- beta-gallium sesquioxide (C2/m), S-vacancy pair (S$_{\mathrm{O}}$–V$_{\mathrm{O}}$), lowest-energy structure taken separately for each charge: HSE (remark: its two charges lie on unlike sites or axes; not checked against measurements) (+2/0) charge transition level above the VBM 3.01 eV, dε(+2/0)/dP, referenced to the VBM -27 meV/GPa, rate of change with pressure of E$_{C}$ − E$_{T}$ for the (+2/0) level 73 meV/GPa
- thermal ALD Ir on Ir(100), pulse sequence Ir(CH$_{2}$CHCH$_{2}$)(CO)$_{3}$ → O$_{3}$ → H$_{2}$, doses: 10 Pa for 2 s then 100 Pa for 10 s then 100 Pa for 10 s, with 5 s purges: a mean-field microkinetic model on r2SCAN+rVV10//rev-vdW-DF2 (worse than guessing on published processes) (remark: this model missed its lab check; the precursor already loosens a ligand as it lands; the model has no sink for the precursor's carbon, so any that stays limits growth; self-limited growth) net number of Ir atoms deposited per unit area per cycle at 100 °C 3.6 atoms/nm², net number of Ir atoms deposited per unit area per cycle at 200 °C 5.5 atoms/nm², net number of Ir atoms deposited per unit area per cycle at 300 °C 5.6 atoms/nm²
- amorphous oxide with a metal composition of In:Ga:Zn = 4:1:1, Ga atom (neighbours O at 1.91, 1.94, 2.01 and 2.08 Å; H at 1.55 Å; nearest metal In at 3.04 Å; 1.55 Å from the defect) at interstitial H (charge -1; as H on metal; nearest metals Ga at 1.6 Å, In at 2.8 Å, In at 3.1 Å, In at 3.3 Å and Ga at 3.3 Å): r²SCAN (remark: such values missed their lab check; a learned potential made the glass; usually not the lowest form at this charge) ⁷¹Ga NMR quadrupolar coupling parameter C_Q -36.9 MHz, quadrupole asymmetry parameter η 0.41
- 3C-carborundum (F$\bar{4}$3m), Ni-for-Si substitution (Ni$_{\mathrm{Si}}$), 3C polytype, charge -1, spin 3/2, about Td symmetry, nucleus: Si with 4 C at 1.85 to 1.90 Å, 3.07 Å from the atom with the most spin, mean of 12 alike: r2SCAN on HSE06 geometries Voronoi spin population of the atom 0.015 electrons
- clean AlN(000$\bar{1}$) with a 2×2 Al-adatom reconstruction, reaction GeH4(g) → GeH3* + H* (dissociative adsorption; GeH3 goes to the Al adatom and H to the N rest atom) at an adatom and the nearest rest atom (bare Al and bare N), surface cell area 1.00 nm²: ωB97M-V//r2SCAN+rVV10 (remark: not checked against measurements; other bonds change too; the product isn't quite the equation's) reaction energy relative to the separated reactants -2.13 eV
- Si vacancy near the interface of nitridated SiO$_{2}$ with the polar faces of 4H-SiC, 3.8 Å into the 4H-SiC from interface 2, the C face, (000-1), of 4H-SiC against nitrided SiO2, at a site bonded to 4 C: HSE (remark: one site in one model; the defect moves or rebonds away from this site) net spin magnetic moment in charge state 0 2 μ_B, shortest C-C distance across the vacancy in charge state 0 1.57 angstrom, highest Hirshfeld atomic spin density, on C, q = 0 0.49 μ_B
- the gas-phase reaction Ru(chd)(CO)2 + HOSiH2OSiH2OH → RuH(OSiH2OSiH2OH)(chd)(CO)2, second reactant: a molecular model of a pair of neighbouring silanols; surface modeled: silica; chd: 1,3-cyclohexadiene: ωB97X-D3(BJ) (remark: the new group bends back onto the metal, which a surface may not allow) ΔZPE of reaction 2.7 kJ mol⁻¹
- a 4-atom Nb cluster on α-cristobalite SiO2(101) with 4.9 single silanols per nm², lowest form found, unreacted with the surface: rev-vdW-DF2 (remark: the same calculation in r2SCAN+rVV10 missed its lab check; may include a change of the surface itself; rests on an intact structure that is metastable against reacting with the surface; a lower structure may have been missed; the program warned about an electronic state) E$_{b}$ = (E$_{slab}$ + n E$_{atom}$ − E$_{cluster}$/slab)/n 4.22 eV
- reaction Al(CH3)(Cp)* → Al(Cp)* + CH3* on Al/Ru-terminated RuAl(110): harmonic transition-state theory on optB88-vdW//rev-vdW-DF2 (remark: the same calculation in rev-vdW-DF2 missed its lab check on barriers; an adsorbate's ring lies on the surface, and has nearly left its metal) log10 of the forward rate constant in s⁻¹ at 200 °C 6.2, log10 of the forward rate constant in s⁻¹ at 300 °C 7.2, log10 of the forward rate constant in s⁻¹ at 400 °C 7.8, log10 of the site-normalized backward rate constant in s⁻¹ at unit coverages, 300 °C 11.4
- gas-phase protolysis Ir(CH2CHCHCH2)Cp + HCOOH → Ir(CH2CHCHCH2)(HCOO) + CpH: CCSD(T)//ωB97X-D3(BJ) (remark: the same calculation in ωB97M-V missed its lab check on transition metals' reaction enthalpies) molar reaction enthalpy Δ$_{r}$H at T = 298 K 126.2 kJ mol⁻¹
- β-trisilicon tetranitride, H-for-N substitution (H$_{\mathrm{N}}$), Wyckoff 2c N site on the threefold axis, charge state -2, H displaced off the site like an interstitial next to a vacancy: GGA-PBEsol minimum hydrogen–silicon separation within the combined coordination environment of H and its starting site 1.60 angstrom, distance r(H–Si) to the 2nd nearest of the Si atoms adjacent to H or to its site before relaxation 1.69 angstrom, minimum hydrogen–nitrogen separation within the combined coordination environment of H and its starting site 2.17 angstrom, distance r(H–N) to the 2nd nearest of the N atoms adjacent to H or to its site before relaxation 2.18 angstrom, H–N distance for the 3rd nearest N atom among the neighbors of H and of its initial site 2.33 angstrom, H–Si distance for the 3rd nearest Si atom among the neighbors of H and of its initial site 2.49 angstrom
- GaAs (F-43m), ordered alloy with P on 1 of 8 As sites, neutral Ga8As7P cell of symmetry F-43m, in shear on (111) along [11-2], other stresses relaxed: r²SCAN true shear stress at a shear strain of 1.4% 0.56 GPa, true shear stress at a shear strain of 3.5% 1.33 GPa, true shear stress at a shear strain of 7% 2.51 GPa, true shear stress at a shear strain of 10.5% 3.52 GPa, true shear stress at a shear strain of 14% 4.37 GPa, true shear stress at a shear strain of 17.5% 5.08 GPa
- Rh(hfac)(CO)$_{2}$(ads) → Rh(CF$_{3}$C(O)CC(CF$_{3}$)O)(CO)$_{2}$(ads) + H(ads) on Rh(111) bearing 5.7 CO per square nanometre, 1.57 nm² cell, hfac: hexafluoroacetylacetonate: harmonic transition-state theory on optB88-vdW//rev-vdW-DF2 (remark: the same calculation in rev-vdW-DF2 missed its lab check on clean surfaces' barriers; the barrier may be too high, as the path starts above the reactants' lowest state; may be too fast, as any rise to the separated fragments isn't counted) log10 of the forward rate constant in s⁻¹ at 200 °C -0.4, log10 of the forward rate constant in s⁻¹ at 300 °C 2.1, log10 of the forward rate constant in s⁻¹ at 400 °C 3.8, decadic logarithm of the reactive sticking coefficient at 300 °C in the absence of blocking by the layer 0.0
- single Ni atom adsorbed on monolayer 1T-HfSe$_{2}$: r2SCAN+rVV10 shortest adatom–Se bond length at the saddle point of the hop with the lowest activation energy 2.20 angstrom, adatom height at the transition state of the easiest hop, relative to the clean surface's outermost atom 0.20 angstrom, net Bader charge at the saddle point of the lowest-energy hopping path 0.02 e, absolute Hirshfeld spin moment of the adatom at the saddle point of the easiest hop 0.00 μ_B
- ζ-diniobium pentoxide, N-for-O substitution (N$_{\mathrm{O}}$), 8f Wyckoff site, 2 Nb neighbours, mean distance 1.94 Å: r²SCAN number of unpaired spins in charge state +7 0.0, number of unpaired spins in charge state +5 0.0, number of unpaired spins in charge state +3 0.0, number of unpaired spins in charge state +2 1, number of unpaired spins in charge state +1 0.0, number of unpaired spins in charge state -1 0.0
- monoclinic indium gallium zinc oxide (InGaZnO$_{4}$) (P2/m), oxygen divacancy (V$_{\mathrm{O}}$–V$_{\mathrm{O}}$), Ga and Zn ordered in rows, charge +1, spin 1/2, on the O site with 3 In and 1 Zn at a mean 2.12 Å and the O site with 3 In and 1 Zn at a mean 2.12 Å, about C2h symmetry, nucleus: Ga with 5 O at 1.88 to 2.15 Å, 3.62 Å from the atom with the most spin, mean of 4 alike: PBEsol on HSE06 geometries (remark: this charge is never the stable one) e²qQ/h for ⁶⁹Ga 7.39 MHz, Voronoi spin population of the atom 0.004 electrons
- carbon interstitial close to the amorphous HfO$_{2}$/amorphous In$_{3}$GaZn$_{2}$O$_{8}$ interface, 0.9 Å into the amorphous In3GaZn2O8 from interface 2, bonded to 3 O at charge +4, bonded to 1 In + 2 O at charge +2: HISS (remark: one site in one model; includes a wider rearrangement of the stack; not converged with the cell's size; its depth differs with its charge; the same calculation in HSE06 missed its lab check) effective correlation energy U for defect charge q = +3 -2.50 eV
- gaseous BH(OH)2, name: dihydroxyborane: binary-encounter-Bethe (BEB) theory on Hartree-Fock orbitals with an ωB97M-V threshold (remark: not checked against measurements) Maxwellian-averaged ionization rate coefficient at an electron temperature of 2 eV 3.4e-17 m³/s, Maxwellian-averaged ionization rate coefficient at an electron temperature of 3 eV 4.3e-16 m³/s, Maxwellian-averaged ionization rate coefficient at an electron temperature of 5 eV 4e-15 m³/s, Maxwellian-averaged ionization rate coefficient at an electron temperature of 10 eV 2.7e-14 m³/s
- θ-TaN(0001), with a full layer of NH in the places of the next N, Cl atom (in Cl3Ta; bonded to Ta; accepting an H bond from N; Cl-Ta 2.39 Å; one of 2 alike) of the adsorbed product of the step N-TaCl4* + H → N-TaCl3* + HCl (earlier: TaCl5 binds at N-H and loses Cl as HCl), surface concentration Γ = 1.12 nm⁻²: r2SCAN on r2SCAN+rVV10 geometries (remark: an idealized termination; the program warned about the relaxation's electronic state; the product may have lower forms) Bader charge on Cl in the ground state -0.62 e, q$_{Bader}$(Cl) with the core hole (hole charge included) 0.03 e, change in adsorbate Bader electron population from the ground state to the core-hole state (overestimates electron transfer) 0.59
- incoming F atom adsorbed on Ru(0001) with 3.9 O per nm² already on the surface, 1.02 nm² surface supercell: rev-vdW-DF2 nearest-neighbour F_ads–Ru_surf distance 1.93 angstrom
- cubic intermetallic ScAl (Pm$\bar{3}$m), Mn diffusion by exchange with a vacancy, on the Sc sublattice, in a pair with one Sc vacancy: r²SCAN Bader charge on Mn in the most stable configuration -0.30 e, magnetic moment of Mn in the lowest-energy state 3.69 μ_B, relaxation volume Ω$_{rel}$ of the lowest-energy state -19.0 Å³, shortest Mn-Al distance in the lowest-energy state 2.73 angstrom, shortest Mn-Sc distance in the lowest-energy state 3.31 angstrom
- C$_{2}$H$_{2}$ adsorbed on the mixed aluminum/rhodium-terminated (110) face of RhAl already carrying 15.8 aluminum adatoms per square nanometer, 1.01 nm² surface supercell: r2SCAN+rVV10//rev-vdW-DF2 (remark: the same calculation in rev-vdW-DF2 missed its lab check on clean surfaces; the surface itself rearranges) surface binding energy of the adsorbate, E$_{b}$ (negative if bound) -2.13 eV, change in adsorption energy relative to the clean surface (positive = weaker binding) 0.54 eV
- extra Ir atom in borosilicate glass with four B to 15 Si, charge q = +3, E$_{F}$ − E$_{VBM}$ = E$_{g}$/2, mean of the per-cell minimum-energy sites: PBEsol on r2SCAN geometries (remark: not checked against measurements; the glass is a bond-switching model) incorporation energy with respect to bulk Ir 11.78 eV, solution energy relative to a free Ir atom 3.40 eV
- (111)-oriented Si slab terminated with one H per top atom and then given 2.6 I-for-H substitutions per nm², recoil ejection of SiI from the surface, entire SiI fragment knocked perpendicularly away from the surface, initially held by 3 Si–Si bonds with its Si atom 2.48 Å lower than the highest atom, lateral cell area 1.15 nm², 0 K: r2SCAN molecular dynamics (remark: this method missed its lab check on differences between elements' cohesive energies; a weaker kick already tears the group apart; the threshold for a recoil of one of its atoms alone could be quite different) threshold recoil energy (at which the Si leaves as Si) 28.4 eV
- an As dangling bond (backed by three Ga) with O in place of the As near the interface of HfO2 on GaAs(110), 1.1 Å into the GaAs from interface 2, the lower (110) face of GaAs against HfO2: r²SCAN (remark: one site in one model; shallow levels aren't counted; the defect moves or rebonds away from this site; includes a wider rearrangement of the stack) stable charge state q at E$_{F}$ = E$_{V}$ (GaAs) 0.00 e, q (E$_{F}$ at GaAs CBM) -2 e
- isolated Au_ad on Ti(0001) (biaxial tension, ε = 1.5%): r2SCAN+rVV10 (remark: not checked against measurements) ΔE$_{hop}$, easy direction 0.114 eV
- alpha-aluminum(III) oxide (R$\bar{3}$c), Hf-vacancy pair (Hf$_{\mathrm{Al}}$–V$_{\mathrm{Al}}$), charge -3, spin 1/2, about C1 symmetry, nucleus: O with 3 Al at 1.84 to 1.91 Å and 1 Hf at 2.11 Å, 2.11 Å from the atom with the most spin: r2SCAN on HSE06 geometries electric quadrupole interaction constant eQV_zz/h of O-17 2.59 MHz, Voronoi spin population of the atom 0.073 electrons
- bare monoclinic HfO2(001), surface Hf atom (bonded to 6 O, and to O of the adsorbate; 1.2 Å below the adsorbate-free surface's top heavy atom) beside intact adsorbed CO2, coverage 0.95 per nm²: PBEsol ΔSCF on r2SCAN+rVV10 geometries (remark: its lab check passed, but had no case like this; the surface is metastable, as it has a lower form; its calibration, in a metal, may not carry over; less sure for a transition metal in a compound) E$_{B}$(Hf 4f7/2) (adsorbate-free surface E$_{vac}$ = 0, calibrated to one experimental line) 22.06 eV
- Cu-decorated Σ5 (310)[001] symmetric tilt grain boundary in bcc W, areal solute density 1.26 atoms/nm²: RPBE (remark: the same calculation in r2SCAN missed its lab check) E$_{seg}$ at the most stable site (reference: most stable site in bulk W, negative = bound) -0.65 eV
- IrAl (Pm-3m), Ir migration by the vacancy mechanism, self-diffusion: r²SCAN (remark: not checked against measurements; the ideal crystal is unstable in this method; activation energies built on it missed their lab check) migration barrier in all three dimensions 5.16 eV
- cubic ordered In$_{0.25}$Al$_{0.75}$P (P$\bar{4}$3m), Sc-for-Al substitution (Sc$_{\mathrm{Al}}$), ordered alloy, at the chemical-potential limit that minimizes the defect formation energy, μ_Sc = -2.64 eV and μ_Al = -0.74 eV referenced to the elements: r2SCAN with HSE06 band edges (remark: not checked against measurements) defect formation energy ΔH$_{D}$,q (q = 0, E$_{F}$ = E$_{V}$) 1.43 eV, defect formation energy ΔH$_{D}$,q (q = -1, E$_{F}$ = E$_{V}$) 4.09 eV, ΔH$_{f}$ (E$_{F}$ = E$_{VBM}$ + E$_{g}$/2) 1.43 eV
- the aqueous cleavage of the Ge-H bond of GeH3-H by water (helped by H3PO4), 3 further explicit waters, etchant at 1 mol/L, direct path with no adduct: PBE0-D3(BJ)/SMD//B3LYP-D4 (remark: this method missed its lab check; ωB97M-V's barriers for Ge and SiGe are far above those from measured etch rates) Gibbs energy of activation at 25 °C taken as the largest increase from the reactants or any preceding minimum 155.1 kJ mol⁻¹, log10 of the per-bond transition state theory rate in s⁻¹ at 25 °C in 1 M etchant -14.4